Simulation summary

Task: estimate the PBEsol result for a neutral Sn-on-Ge antisite (next to 3 Ge and 1 Sn) in SnGe4Si (space group P3m1) (24-atom cell).
Answer: density of states within about 0.4 eV of the Fermi energy 0.084 states/eV per atom

Task: estimate the PBE+D3 result for Bi substituting for Te (6-fold site) in Bi2Te3-type In2Te3 (space group R-3m) (8.33% Bi).
Answer: density of states within about 0.4 eV of the Fermi energy 0.399 states/eV per atom

Q: What does r2SCAN give for hexagonal HfNbN2 (space group P-6m2)?
A: The density of states within about 0.4 eV of the Fermi energy is 0.346 states/eV per atom.

Q: What does PBEsol give for rhombohedral LiAu (space group R-3m)?
A: The density of states within about 0.4 eV of the Fermi energy is 0.226 states/eV per atom.

Task: estimate the r2SCAN result for a neutral Si-on-Sn antisite (site 2 of 4) in trigonal SnSi2 (space group P3m1) (36-atom supercell).
Answer: density of states within about 0.4 eV of the Fermi energy 0.063 states/eV per atom

Q: What does PBE give for a neutral Mo-on-Ga antisite in cubic Mo6GaSb (space group Pm-3) (32-atom supercell)?
A: The density of states within about 0.4 eV of the Fermi energy is 0.647 states/eV per atom.

Task: estimate the PBEsol result for a substitutional Ge impurity at the Ga site in tetragonal Cu2MnGaTe4 (space group I-4) (1 out of 4).
Answer: density of states within about 0.4 eV of the Fermi energy 0.295 states/eV per atom, spin polarisation near the Fermi level 57.60 %, total spin moment ms of the cell 16.98 μB and max. atomic spin moment ms 3.828 μB

Task: estimate the r2SCAN result for a neutral C vacancy (next to 3 Ti and 3 Zr) in trigonal ZrTi2C3 (space group P-3m1) (24-atom supercell).
Answer: density of states within about 0.4 eV of the Fermi energy 0.224 states/eV per atom

Q: What does LAK give for cubic YAu4Ag (space group F-43m)?
A: The density of states within about 0.4 eV of the Fermi energy is 0.467 states/eV per atom.

Task: estimate the PBE result for a neutral Zn vacancy in beta-BaZn2As2 (space group I4/mmm) (25-atom supercell).
Answer: density of states within about 0.4 eV of the Fermi energy 0.284 states/eV per atom

Task: estimate the rev-vdW-DF2 result for a neutral Mo vacancy in TaMoS2Se2 (space group P-6m2) (24-atom cell).
Answer: density of states within about 0.4 eV of the Fermi energy 0.670 states/eV per atom

Q: What does PBE give for a substitutional Sn impurity at the Sb site in hexagonal Zr5SiSb3 (space group P6_3/mcm) (16.7% Sn substitution)?
A: The density of states within about 0.4 eV of the Fermi energy is 0.423 states/eV per atom.